The (001) face of monoclinic SrRuO$_3$ (P2$_1$/m, No. 11) (O-terminated, with Sr beneath, from the bulk band edges) was studied in hybrid DFT (HSE06), where its electron affinity χ equals 3.5 eV.
the (10-10) hexagonal Sm3MnAlS7 surface (P6_3) (half a plane of Mn termination above 2 S, from the bulk band edges) was studied in DFT (r2SCAN) (remark: 4f levels left out), where its electron affinity χ equals 3.1 eV.
The (100) face of double perovskite Ba$_2$YSbO$_6$ (O-terminated, with 2 Ba beneath, from the bulk band edges) was studied in hybrid DFT (HSE06), where its electron affinity χ equals -0.7 eV.
Within DFT (r2SCAN), the (001) surface of Cu2Sc2O5 (Pna21) (ending in half a plane of O over Cu, from the bulk band edges) is found to have an electron affinity χ of 4.7 eV.
Within hybrid DFT (HSE06), the (101) face of tetragonal MgGa$_2$SnAs$_4$ (I$\bar{4}$2m, No. 121) (terminated by half a layer of Mg, with As beneath, from the bulk band edges) is found to have an electron affinity χ of 3.8 eV.
The (100) face of monoclinic C$_7$H$_{12}$AgNO$_3$S (C2, No. 5) (H-terminated, with C, half a layer of H, Ag, S and H beneath, from the bulk band edges) was studied in hybrid DFT (HSE06), where its electron affinity χ equals 0.7 eV.
The (001) face of tetragonal Mg$_2$Cd$_3$Se$_5$ (I$\bar{4}$m2, No. 119) (terminated by half a layer of Cd, with Se, Mg, Se, Cd, Se and Cd beneath, from the bulk band edges) was studied in hybrid DFT (HSE06), where its electron affinity χ equals 4.0 eV.
Within hybrid DFT (HSE06), the (001) surface of AgVP2Se6 (P1) (ending in 3 Se over P, from the bulk band edges) is found to have an electron affinity χ of 4.4 eV.